Simulation summary

Within LDA, PtPd$_3$Se$_8$ (R$\bar{3}$, rhombohedral) is found to have a D(E) averaged from about 0.4 eV below to about 0.4 eV above E$_F$ of 0.564 states/eV per atom.
The Ag$_{\mathrm{Au}}^{×}$ defect in Sn$_2$InAg$_7$Au$_2$ (Amm2, orthorhombic) (36-site supercell) was studied in r2SCAN, where its D(E) averaged from about 0.4 eV below to about 0.4 eV above E$_F$ equals 0.298 states/eV per atom.
Within LDA, Fe3Co2Ni5 (P3m1) is found to have a D(E) averaged from about 0.4 eV below to about 0.4 eV above E$_F$ of 1.478 states/eV per atom, a spin polarization near E$_F$ of -18.00 % and a maximum spin magnetic moment on a single atom of 2.148 μB.
A neutral Y interstitial in La5YAs6 (C2/m) (36-atom cell) was studied in r2SCAN, where its D(E) averaged from about 0.4 eV below to about 0.4 eV above E$_F$ equals 0.238 states/eV per atom.
rhodium (Rh) was studied in optB88-vdW, where its D(E) averaged from about 0.4 eV below to about 0.4 eV above E$_F$ equals 1.449 states/eV per atom.
Within AM05, Ca3Pt7Al2 (C2/m) is found to have a D(E) averaged from about 0.4 eV below to about 0.4 eV above E$_F$ of 0.434 states/eV per atom.
The Rh$_{\mathrm{Co}}$ defect in Co$_2$La (Fd$\bar{3}$m, cubic) (25% Rh-doped) was studied in HSE06, where its D(E) averaged from about 0.4 eV below to about 0.4 eV above E$_F$ equals 0.409 states/eV per atom, its spin polarization near E$_F$ equals -14.02 %, its total spin moment m$_s$ of the cell equals 3.823 μB and its maximum spin magnetic moment on a single atom equals 1.808 μB.
Sb substituting for Si in SiBi3S6 (Cmc21) (1 in 4) was studied in r2SCAN, where its D(E) averaged from about 0.4 eV below to about 0.4 eV above E$_F$ equals 0.086 states/eV per atom.
Within HISS, a neutral Ru-on-Zr antisite (next to 6 Ni, 1 Ru, 5 V and 4 Zr) in Zr4V4RuNi3 (Amm2) (36-atom cell) is found to have a D(E) averaged from about 0.4 eV below to about 0.4 eV above E$_F$ of 0.636 states/eV per atom.
Within rev-vdW-DF2, the Zn$_{\mathrm{Si}}$ defect in Sc$_5$Si$_2$Bi (Fmmm, orthorhombic) (1 out of 8) is found to have a D(E) averaged from about 0.4 eV below to about 0.4 eV above E$_F$ of 1.153 states/eV per atom.
Zn$_2$Sc (P$\bar{6}$2m, hexagonal) was studied in vdW-DF3-opt2, where its D(E) averaged from about 0.4 eV below to about 0.4 eV above E$_F$ equals 0.558 states/eV per atom.
Within HSE06, CsCl-type ruthenium monosilicide (Pm$\bar{3}$m, cubic) is found to have a D(E) averaged from about 0.4 eV below to about 0.4 eV above E$_F$ of 0.103 states/eV per atom.
Within rMS-RPBEl, W$_3$TaS$_2$Se$_6$ (P3m1, trigonal) is found to have a D(E) averaged from about 0.4 eV below to about 0.4 eV above E$_F$ of 0.200 states/eV per atom.
Within HSE06, the V$_{\mathrm{P}}^{×}$ defect in Cu$_2$Zr$_2$Si$_2$AsP (P4mm, tetragonal) (32-site supercell) is found to have a D(E) averaged from about 0.4 eV below to about 0.4 eV above E$_F$ of 0.182 states/eV per atom.
Within vdW-DF-cx, Al$_3$Ti$_2$Hf$_2$ (Cmmm, orthorhombic) is found to have a D(E) averaged from about 0.4 eV below to about 0.4 eV above E$_F$ of 0.611 states/eV per atom.
The Pt$_{\mathrm{Ir}}^{×}$ defect in PtRhIr$_2$ (P4/mmm, tetragonal) (32-site supercell) was studied in HSE06, where its D(E) averaged from about 0.4 eV below to about 0.4 eV above E$_F$ equals 1.001 states/eV per atom.